Calculated properties

Calculations on NiPdCoFe in Pmmm (-3% [100] uniaxial strain) with GGA-PBEsol yield a N(E) within ~0.2 eV of EF of 0.697 states/eV per atom, a near-EF spin polarization of -58.33 %, a max. atomic spin moment ms of 2.831 μB, a total energy per atom referenced to zero strain of 4.287 meV/atom and a uniaxial tensile stress (negative in compression) of -3.933 GPa. With r2SCAN+rVV10, we obtain for SnGa2CdO6 in P-6m2 a N(E) within ~0.2 eV of EF of 0.094 states/eV per atom. With GGA-PBEsol, we obtain for AuCoNbY in Amm2 a N(E) within ~0.2 eV of EF of 0.524 states/eV per atom and an average Fermi velocity of 3.435 10⁵ m/s. With GGA-PBE, we obtain for CdNiSeTe in R3m a N(E) within ~0.2 eV of EF of 1.033 states/eV per atom and an average Fermi velocity of 3.585 10⁵ m/s. Calculations on VTiSi4 in F222 (+1% biaxial strain parallel to (100)) with AM05 yield a N(E) within ~0.2 eV of EF of 0.351 states/eV per atom. With GGA-PBEsol, we obtain for Hf5Sr in P2/m (+1.5% [010] uniaxial strain) a N(E) within ~0.2 eV of EF of 1.231 states/eV per atom, a total energy per atom referenced to zero strain of 1.886 meV/atom and a uniaxial tensile stress (negative in compression) of 1.692 GPa. Calculations on Mn2OSe in I-4m2 with r²SCAN (remark: not the ground state) yield a N(E) within ~0.2 eV of EF of 0.421 states/eV per atom, an average Fermi velocity of 2.188 10⁵ m/s, a near-EF spin polarization of -31.34 % and a max. atomic spin moment ms of 3.256 μB. Calculations on Fe2BaPSb in I4mm with MS2 yield a N(E) within ~0.2 eV of EF of 0.574 states/eV per atom.